DFT (r2SCAN) gives a Ga atom (bonded to 4 O; 3.87 Å from the defect) at an O vacancy holding one H (charge +1; as H on metal; the missing O was bonded to 2 Ga and 1 Zn; nearest metals Ga at 1.8 Å, Ga at 2.1 Å, Zn at 2.7 Å, In at 3.6 Å and In at 3.9 Å) in low-density a-InGaZnO4 model with ρ = 5.24 g·cm⁻³ (remark: such values missed their lab check; a learned potential made the glass; the sign means little, as η is near 1) a ⁷¹Ga quadrupolar coupling constant C_Q of 16.8 MHz and an electric-field-gradient (EFG) asymmetry η of 0.94.